Simulation summary

* Sr7Hf(BO3)6 [R-3], p-type transport: r2SCAN+SOC (remark: The holes are so heavy that they may hop rather than move in bands, which the calculation assumes) Seebeck coefficient at 600 K and a carrier concentration of 1e+18 cm⁻³ 812 μV K⁻¹, Seebeck coefficient at 600 K and a carrier concentration of 1e+19 cm⁻³ 613 μV K⁻¹, Seebeck coefficient at 600 K and a carrier concentration of 1e+20 cm⁻³ 415 μV K⁻¹, Seebeck coefficient at 600 K and a carrier concentration of 1e+21 cm⁻³ 216 μV K⁻¹
* LaBiO2Te [I4mm], T/K = 300: r2SCAN meta-GGA median MFP of heat-carrying phonons 4.3 nm, median group velocity of heat-carrying phonons 1.8 km/s, τ_median of heat-conducting phonons 2.5 ps